DFT results

grain-boundary diffusion of H in the Σ9 (114)[1-10] symmetric tilt boundary of bcc W | PBEsol (remark: the same calculation in r2SCAN missed its lab check) | E_m(H_i) along [1-10] 0.28 eV | E_m(H_i) along [22-1] 1.16 eV
H diffusion along the coincidence interface of Ru(0001) with TiN(001), coincidence-site match of 16:11 surface cells, θ = 4.3°, TiN strain 3.1%, -0.2% | RPBE (remark: the same calculation in r2SCAN missed its lab check; an idealized interface) | E_m(H_i) along [2-1-10] 0.42 eV | E_m(H_i) along [01-10] 0.42 eV